With RPBE, we obtain for coherently strained Rh on Ir(100) (remark: the same calculation in r2SCAN+rVV10 missed its lab check on wetting) a ΔE$_{f}$ (ML 1) per atom vs. unstrained bulk metal, negative for wetting of -0.30 eV, a film growth energy per atom for monolayer 2, referenced to the relaxed bulk metal of 0.06 eV, a film growth energy per atom for monolayer 3, referenced to the relaxed bulk metal of 0.00 eV, a change in surface free energy from the first ML at 0 K, with the metal chemical potential set to the bulk metal of -0.63 J m-2, an average energy per atom to desorb the whole first monolayer as free atoms of 5.28 eV and an energy per atom to bury the first monolayer beneath the top substrate layer of 0.31 eV.